{"formula": "reaction Ti(CH3)* → Ti* + CH3* on Si-terminated C54-TiSi2(111)", "xc": "rev-vdW-DF2", "r(Ti···C) of the scissile bond in the transition structure [Å]": 2.19, "magnitude of the imaginary frequency at the transition state in the rigid-slab approximation [1/cm]": 34, "net adsorbate charge at the transition state from Bader analysis [e]": 0.63, "ΔZPE‡ (forward) [eV]": 0.02}